First-principles data

Crystal	Space group	System	Functional	Result
Ag2CuPTe4	I-4	N interstitial defect	the study of a defect (r2SCAN+rVV10, against HSE06's band edges)	energy of formation of the defect with the Fermi energy at the gap centre, in the growth limit that favours it 2.31 eV; ΔEf of the interstitial (EF at mid-gap, μ of the pure element) 1.28 eV
Cu2BeSnSe4	I-4	interstitial H	the study of a defect (r2SCAN+rVV10, against HSE06's band edges)	energy of formation of the defect with the Fermi energy at the gap centre, in the growth limit that favours it 1.71 eV
AgGaTeS	Cc	Mn on Ga's site	the study of a defect (r2SCAN+rVV10, against HSE06's band edges)	energy of formation of the defect with the Fermi energy at the gap centre, in the growth limit that favours it 0.46 eV
orthorhombic Y2W3O12	Pbcn	interstitial Ag	the study of a defect (r2SCAN, against HSE06's band edges)	energy of formation of the defect with the Fermi energy at the gap centre, in the growth limit that favours it 0.74 eV; ΔEf of the interstitial (EF at mid-gap, μ of the pure element) 0.74 eV
Sb2Te3	C2/m	interstitial Cl	the study of a defect (r2SCAN+rVV10, against HSE06's band edges)	energy of formation of the defect with the Fermi energy at the gap centre, in the growth limit that favours it 1.17 eV; ΔEf of the interstitial (EF at mid-gap, μ of the pure element) -0.25 eV
MgCd2Te3	Cc	interstitial Fe	the study of a defect (r2SCAN+rVV10, against HSE06's band edges)	energy of formation of the defect with the Fermi energy at the gap centre, in the growth limit that favours it 2.14 eV; ΔEf of the interstitial (EF at mid-gap, μ of the pure element) 2.14 eV
monoclinic Ga2O3	-	Rh-for-Ga substitution	the study of a defect (r2SCAN, against HSE06's band edges)	energy of formation of the defect with the Fermi energy at the gap centre, in the growth limit that favours it 0.16 eV
B-type Sc2O3	C2/m	Ni-for-Sc substitution	the study of a defect (r2SCAN, against HSE06's band edges)	energy of formation of the defect with the Fermi energy at the gap centre, in the growth limit that favours it 0.00 eV
HP3-SiS2	-	B-for-Si substitution	the study of a defect (r2SCAN, against HSE06's band edges)	energy of formation of the defect with the Fermi energy at the gap centre, in the growth limit that favours it 0.48 eV
3R-MoSe2	R3m	H interstitial defect	the study of a defect (r2SCAN+rVV10, against HSE06's band edges)	energy of formation of the defect with the Fermi energy at the gap centre, in the growth limit that favours it 1.66 eV
Sr3Ga2O6	I4/mmm	Na interstitial defect	the study of a defect (r2SCAN, against HSE06's band edges)	energy of formation of the defect with the Fermi energy at the gap centre, in the growth limit that favours it 1.03 eV; ΔEf of the interstitial (EF at mid-gap, μ of the pure element) 0.40 eV
Zr3TiO8	I-42m	Bi-for-Ti substitution	the study of a defect (r2SCAN, against HSE06's band edges)	energy of formation of the defect with the Fermi energy at the gap centre, in the growth limit that favours it 1.73 eV
Al2CO	R-3m	F interstitial defect	the study of a defect (r2SCAN, against HSE06's band edges)	energy of formation of the defect with the Fermi energy at the gap centre, in the growth limit that favours it 2.65 eV; ΔEf of the interstitial (EF at mid-gap, μ of the pure element) -2.39 eV
alpha-Y2Si2O7	P-1	interstitial Te	the study of a defect (r2SCAN, against HSE06's band edges)	energy of formation of the defect with the Fermi energy at the gap centre, in the growth limit that favours it 5.36 eV; ΔEf of the interstitial (EF at mid-gap, μ of the pure element) 5.36 eV
PdSe	P42/mbc	interstitial B	the study of a defect (r2SCAN, against HSE06's band edges)	energy of formation of the defect with the Fermi energy at the gap centre, in the growth limit that favours it 1.31 eV; ΔEf of the interstitial (EF at mid-gap, μ of the pure element) 1.19 eV
Bi2TeO6	Cmce	Ge on Te's site	the study of a defect (r2SCAN, against HSE06's band edges)	energy of formation of the defect with the Fermi energy at the gap centre, in the growth limit that favours it 2.05 eV